First-principles data

[GGA-PBE] alpha-cesium chloride: density ρ = 3.757 g/cc, mean distance to the closest neighbouring atom = 3.643 Å, cell parameter a = 4.206 Å, average Cl-site bond length (8 nearest neighbors) = 3.643 Å [experiment: density = 3.9887 g/cm³ (273 K), a = 4.11 Å (CsCl type)]
[PET-OMat-S (machine-learned potential)] WTi2VO8 (space group C2/m, No. 12), +1% (010) biaxial strain, out-of-plane dimension fixed: total energy per atom referenced to zero strain = 2.880 meV atom⁻¹, mean in-plane stress σ∥ (positive = tensile) = 4.004 GPa
[r²SCAN] ordered ZnIn0.5Al1.5O4 (space group R-3m, No. 166): calculated band gap = 3.46 eV
[r²SCAN] ScCoO3 (space group P6_3/mmc, No. 194), external pressure of 3 GPa: density of states N(E) averaged over approximately EF ± 0.2 eV = 0.411 states/eV per atom, spin polarisation in the vicinity of the Fermi level = -78.97 %, maximum site-projected spin moment = 1.666 μB